First-principles data

LAK ΔSCF on r²SCAN geometries predicts that a random atom in amorphous In-Ga-Zn oxide (In:Ga:Zn = 2:1:1) (defect-free) (remark: not checked against measurements; a learned potential made the glass) has a mean O 1s binding energy of 64 sites minus that of all O atoms in the defect-free film of 0.00 eV, a minimum ΔE_B(O 1s) over 64 sites, referenced to the mean for O in the defect-free film of -0.77 eV, a maximum ΔE_B(O 1s) over 64 sites, referenced to the mean for O in the defect-free film of 1.01 eV and an O 1s binding energy shift scatter (1σ, 64 sites) of 0.38 eV.